Simulation summary

When the reaction Zn-O-H* + Zr(NMe2)4 → Zn-O-Zr(NMe2)3* + HNMe2 (next cycle's ligand exchange; following O-H* + ZnMe2 → O-ZnMe* + CH4 and then O-ZnMe* + H2O → O-Zn(OH)* + CH4; the grafted Zn is bonded to one O and one OH of the surface) on (101) surface of α-cristobalite SiO₂ with 4.9 Q³ silanols per nm² (periodic cell with a 1.63 nm² cross section) is calculated with r²SCAN+rVV10, the E_HOMO (slab, vs. vacuum, before reaction) is -7.45 eV, the E_LUMO of the slab vs. vacuum (before the step) is -1.85 eV and the outward dipole moment of the cell at the transition state relative to the unreacted surface is 0.77 e Å. We ran r²SCAN+rVV10 on the etch step (*N)2Si(OH)2 + H2O(g) → (*N)Si(OH)3 + *NH (H2O breaking the Si-N back bond, with a neighbouring group of the surface as the proton's relay; once the site has reacted with 1 H2O) on NH₂/NH-terminated β-Si₃N₄(10-10) (4.5 NH₂/nm², 4.5 NH/nm²) (periodic slab with a lateral area of 1.32 nm²) and found that its HOMO level of the slab before the etch step (E_vac = 0) is -5.21 eV, its energy of the lowest unoccupied state of the initial slab, referenced to vacuum is -0.91 eV and its outward supercell dipole with surface-bound products minus that of the starting surface is 0.19 e Å.